[r2SCAN with half a core hole] gallium zinc oxide (amorphous, 1 Ga per 1 Zn), O atom (neighbours Ga at 1.83 Å (which has 4 O), Zn at 1.90 Å (3 O), Zn at 1.96 Å (4 O)), defect-free quenched configuration #5, spectral broadening 1 eV, measured ZnO peak used as the energy calibration standard (remark: not checked against measurements; a learned potential made the glass): maximum cross-section σ_max of the 1st of 2 O K-edge absorption peaks = 0.96 Mb, O K-edge absorption cross section at the 2nd of 2 peaks = 1.17 Mb
[r2SCAN with half a core hole] indium gallium oxide (amorphous, 1 In per 5 Ga), O atom (neighbours Ga at 1.84 Å (which has 4 O), In at 2.10 Å (6 O), In at 2.17 Å (5 O)), defect-free quenched configuration #5, spectral broadening 1 eV, measured ZnO peak used as the energy calibration standard (remark: not checked against measurements; a learned potential made the glass): maximum cross-section σ_max of the 1st of 4 O K-edge absorption peaks = 0.77 Mb, O K-edge absorption cross section at the 2nd of 4 peaks = 0.86 Mb, photoabsorption cross-section σ at the 3rd of 4 O K-edge peaks = 1.17 Mb, peak absorption cross section σ_peak at the oxygen K edge (4th peak out of 4) = 0.51 Mb
[r2SCAN with half a core hole] InGaZnO₄ (amorphous, low density, 4.75 g/cm³), O atom (neighbours Ga at 1.86 Å (which has 4 O), In at 2.09 Å (5 O), In at 2.21 Å (6 O)), defect-free quenched configuration #8, spectral broadening 1 eV, measured ZnO peak used as the energy calibration standard (remark: not checked against measurements; a learned potential made the glass): maximum cross-section σ_max of the 1st of 3 O K-edge absorption peaks = 0.85 Mb, O K-edge absorption cross section at the 2nd of 3 peaks = 0.92 Mb, photoabsorption cross-section σ at the 3rd of 3 O K-edge peaks = 1.20 Mb
[LAK with a full core hole on r2SCAN geometries] amorphous In-Ga-Zn oxide (In:Ga:Zn = 2:1:2), O atom (neighbours In at 2.07 Å (which has 5 O), In at 2.08 Å (5 O), In at 2.09 Å (5 O)), defect-free, quenched sample 5, 1 eV broadening, energy scale calibrated to ZnO's measured peak (remark: not checked against measurements; a learned potential made the glass): maximum cross-section σ_max of the 1st of 4 O K-edge absorption peaks = 0.96 Mb, O K-edge absorption cross section at the 2nd of 4 peaks = 0.71 Mb, photoabsorption cross-section σ at the 3rd of 4 O K-edge peaks = 0.49 Mb, peak absorption cross section σ_peak at the oxygen K edge (4th peak out of 4) = 0.53 Mb
[r2SCAN with a full core hole] indium zinc oxide (amorphous, 1 In per 2 Zn), O atom (neighbours Zn at 1.88 Å (which has 4 O), In at 2.10 Å (5 O), In at 2.13 Å (5 O)), defect-free quenched configuration #4, spectral broadening 1 eV, measured ZnO peak used as the energy calibration standard (remark: not checked against measurements; a learned potential made the glass): maximum cross-section σ_max of the 1st of 2 O K-edge absorption peaks = 1.11 Mb, O K-edge absorption cross section at the 2nd of 2 peaks = 0.63 Mb
[LAK with a full core hole on r2SCAN geometries] gallium zinc oxide (amorphous, 2 Ga per 1 Zn), O atom (neighbours Ga at 1.83 Å (which has 4 O), Ga at 1.84 Å (4 O), Zn at 2.02 Å (4 O)), defect-free quenched configuration #7, spectral broadening 1 eV, measured ZnO peak used as the energy calibration standard (remark: not checked against measurements; a learned potential made the glass): O K-edge peak absorption cross section (single peak) = 1.21 Mb
[r2SCAN with a full core hole] amorphous indium gallium zinc oxide with an atomic ratio of In:Ga:Zn = 3:2:1, O atom (of a hydroxyl; neighbours Ga at 1.90 Å (which has 4 O), Zn at 2.00 Å (5 O); H at 1.000 Å; 1.0 Å from the defect) at interstitial H (charge +1; as a hydroxyl; nearest metals Ga at 2.2 Å, Ga at 2.4 Å, Zn at 2.5 Å, In at 3.0 Å and In at 3.0 Å), spectral broadening 1 eV, measured ZnO peak used as the energy calibration standard (remark: not checked against measurements; a learned potential made the glass): O K-edge peak absorption cross section (single peak) = 1.83 Mb
[LAK with a full core hole on r2SCAN geometries] amorphous indium gallium zinc oxide with an atomic ratio of In:Ga:Zn = 2:1:3, O atom (neighbours Ga at 1.86 Å (which has 4 O), Zn at 2.10 Å (4 O), Zn at 2.19 Å (4 O), In at 2.19 Å (5 O); 2.37 Å from the defect) at an O vacancy (charge 0; the missing O was bonded to 2 In, 1 Ga and 1 Zn; nearest metals In at 1.9 Å, In at 2.2 Å, Ga at 2.4 Å, Zn at 3.0 Å and Zn at 3.4 Å), spectral broadening 1 eV, measured ZnO peak used as the energy calibration standard (remark: not checked against measurements; a learned potential made the glass; includes a lasting rearrangement of the glass): maximum cross-section σ_max of the 1st of 3 O K-edge absorption peaks = 1.07 Mb, O K-edge absorption cross section at the 2nd of 3 peaks = 0.61 Mb, photoabsorption cross-section σ at the 3rd of 3 O K-edge peaks = 0.36 Mb